YKFr₂I₆ in Fm3̄m by SCAN (remark: doubtful: it includes the strain energy of another functional's geometry) → E_f -1.83 eV/atom
FeRh4 in I4/m by PET-OMat-S (machine-learned potential) (remark: not the ground state) → E_f -0.02 eV/atom
Ni₂CuPt₃Nb₆ in C2/m by DFT (PBEsol) → E_f -0.40 eV/atom
NiAs-type BeTe in P6₃/mmc by DFT (PBEsol) → E_f 0.06 eV/atom